{"formula": "CuMg3AlTe5", "sg": "C222", "xc": "r2SCAN+rVV10", "density [g/cm³]": 4.34, "energy above competing phases [meV/atom]": 19, "cohesive energy [eV/atom]": 3.34}
{"formula": "Nb₂B₃", "sg": "Cmcm", "xc": "r²SCAN", "bulk modulus [GPa]": 288}